DFT results

rev-vdW-DF2//r2SCAN+rVV10 run on AlMe3 adsorbed on β-Si3N4(0001) with 6.0 F and 6.0 NH per nm², 0.67 intact molecules per nm² (remark: not checked against measurements; counts from the monomer, though the vapour can be largely dimers; at best metastable, as a reacted form is lower in r2SCAN+rVV10) finished: adsorption energy (negative if bound) = -0.59 eV